[rev-vdW-DF2] a 6-atom Rh cluster on bare AlN(10-10), lowest form found, unreacted with the surface (remark: the same calculation in r2SCAN+rVV10 missed its lab check; a larger cell may hold a lower, longer shape; the flat form isn't level): island binding energy per atom with respect to well-separated adatoms (> 0 if bound) = 1.02 eV, adatom detachment energy (one atom, final state an isolated adatom) = 1.48 eV, energy per atom relative to the bulk metal = 1.41 eV, energy released per atom on forming the adsorbed cluster from free gas-phase atoms (positive if exothermic) = 4.70 eV, energy cost of dividing into two surface-bound clusters with 4 and 2 atoms = 1.69 eV, energy cost of dividing into two surface-bound clusters with 3 and 3 atoms = 1.57 eV
[PBEsol] a 4-atom Sb cluster on α-cristobalite SiO2(101) with 4.9 F per nm², lowest form found, unreacted with the surface (remark: the same calculation in r2SCAN+rVV10 missed its lab check): island binding energy per atom with respect to well-separated adatoms (> 0 if bound) = 2.61 eV, adatom detachment energy (one atom, final state an isolated adatom) = 4.34 eV, energy released per atom on forming the adsorbed cluster from free gas-phase atoms (positive if exothermic) = 2.64 eV, energy cost of dividing into two surface-bound clusters with 2 and 2 atoms = 3.45 eV
[r²SCAN+rVV10] Cu_5 cluster on the clean MgO(100) surface, best structure from the search, no reaction with the substrate (remark: this method missed its lab check): island binding energy per atom with respect to well-separated adatoms (> 0 if bound) = 1.15 eV, adatom detachment energy (one atom, final state an isolated adatom) = 1.65 eV, energy per atom relative to the bulk metal = 1.62 eV, energy released per atom on forming the adsorbed cluster from free gas-phase atoms (positive if exothermic) = 2.52 eV, energy cost of dividing into two surface-bound clusters with 3 and 2 atoms = 1.95 eV
[r²SCAN+rVV10] Cu_2 on clean rutile TiO2(110), best structure from the search, no reaction with the substrate (remark: this method missed its lab check; depends on the slab's thickness): island binding energy per atom with respect to well-separated adatoms (> 0 if bound) = 0.46 eV, adatom detachment energy (one atom, final state an isolated adatom) = 0.92 eV, energy per atom relative to the bulk metal = 1.57 eV, energy released per atom on forming the adsorbed cluster from free gas-phase atoms (positive if exothermic) = 2.56 eV